PBEsol on rescaled r2SCAN geometries gives cleavage on the (01-12) plane of IrAl₃ [P6₃/mmc] (Na3As-type structure, cut between atomic planes 0.89 Å apart, with Ir and Al outermost on both sides) (remark: not checked against measurements; may be of another magnetic state) a relaxed work of separation W_sep in the 1×1 surface cell (both surfaces combined) of 3.00 J/m2, an unrelaxed cleavage energy (total for both faces) of 3.65 J/m2 and a maximum traction under rigid separation (estimated at the r2SCAN peak-traction opening) of 24.9 GPa.